Simulation summary

HSE06 on r2SCAN geometries predicts that an O atom (bonded to 1 Ga and 2 Zn; 3.79 Å from the defect) at interstitial H (charge -1; as a hydroxyl; nearest metals Zn at 2.5 Å, In at 2.6 Å, Zn at 2.6 Å, In at 3.0 Å and Zn at 3.0 Å) in InGaZnO4 in a low-density amorphous state at 4.75 g/cm³ (remark: such values missed their lab check; a learned potential made the glass; it may ionize in a larger cell; metals trap two of the electrons, and in HSE06 such forms are almost never as stable as charge +1; the sign means little, as η is near 1) has a ¹⁷O quadrupolar coupling constant C_Q of -3.04 MHz.